Simulation summary

- tetragonal Mg2ZrFeRh4 [P4/mmm]: r²SCAN+rVV10 density of states within about 0.4 eV of the Fermi level 0.266 states/eV per atom, spin polarisation near the Fermi level 2.89 %, largest spin moment on one atom 3.498 μB
- hexagonal dinickel germanide (Ni2Ge) [P63/mmc], zinc substituting for germanium, site fraction 1/12: r2SCAN lattice constant a 3.982 Å, lattice constant c 5.018 Å, mean distance from the doped site to its 11 nearest neighbours 2.534 Å, change in volume per atom -0.182 %
- monoclinic Pt4S2Se3Te3 [Cm]: N12 density of states within about 0.4 eV of the Fermi level 0.348 states/eV per atom
- portlandite (CaH2O2), neutral oxygen vacancy defect, 45-site supercell, all Δμ = 0 relative to the elemental phases: SevenNet-l3i5+D3(BJ) (machine-learned potential) defect formation energy 4.41 eV